Computed values

| Compound | Symmetry | Theory | Result |
|---|---|---|---|
| Y2ScAuN | P4/mmm | r2SCAN | free-carrier plasma frequency 2.71 eV; square root of the mean-square Fermi velocity 3.49 ×10⁵ m/s; interconnect figure of merit ρλ 26.7 ×10⁻¹⁶ Ω m²; lowest Drude plasma frequency 1.83 eV; largest principal value of ω_p 3.92 eV; ρ × λ (best axis) 14.3 ×10⁻¹⁶ Ω m² |
| NaPO2F2 | P-1 | r2SCAN | distance between the nearest phosphorus and oxygen atoms 1.47 angstrom; distance between the nearest phosphorus and fluorine atoms 1.56 angstrom; distance between the nearest sodium and oxygen atoms 2.30 angstrom |
| C2H2Cl2Cu2N3 | Pnna, no. 52 | r2SCAN+rVV10 shifted to the HSE06 gap | real part of the refractive index for E ∥ a at 589 nm 1.89; refractive index along the b axis at 589 nm 2.01; refractive index n_c at 589 nm 1.40 |
| InCuO3 | R3m, no. 160 | HSE06 | calculated bandgap energy 0.00 eV |
| TaW3 | Immm | r2SCAN | colour parameter L* 79; redness (a*) 2; CIELAB b* 3; metric chroma C*_ab 3 |
| AgRuO4F | C2/m | r2SCAN | net magnetization 0.00 μ_B/atom |
| FrAsTeO6 | P312, no. 149 | r2SCAN shifted to the HSE06 gap | direct absorption onset at α = 1 μm⁻¹ 5.27 eV; calculated absorption onset energy minus bandgap 0.65 eV; direct absorption onset at α = 10 μm⁻¹ 5.57 eV; direct optical absorption coefficient α at λ = 589 nm 0.00 per μm; ideal solar cell efficiency for a 0.5 μm thick absorber with direct absorption only 0.0 % |
| Al2AgKBr8 | P-3, no. 147 | r2SCAN+rVV10 | in-plane (ab) electron effective mass 0.37 m_0; electron effective mass along the c axis 0.35 m_0 |
| Al2AgIr2MnTi2 | P-4m2, no. 115 | r2SCAN | distance between the nearest titanium and iridium atoms 2.58 angstrom; distance between the nearest titanium and manganese atoms 2.58 angstrom; distance between the nearest iridium and aluminum atoms 2.61 angstrom; distance between the nearest manganese and aluminum atoms 2.61 angstrom; distance between the nearest silver and aluminum atoms 2.68 angstrom |
| Ga5O8H | P6_3mc, no. 186 | r2SCAN | average volume per atom 9.5 Å^3/atom |
| SnNbTi2N | Cmcm, no. 63 | r2SCAN | magnitude of the N quadrupole coupling constant 0.414 MHz; highest NQR transition frequency for N 0.378 MHz |
| Zn2Pt8Ge | C2/m, no. 12 | r2SCAN | mean Bader charge on platinum atoms -0.29 e; mean Bader charge on zinc atoms 0.74 e; mean Bader charge on germanium atoms 0.80 e |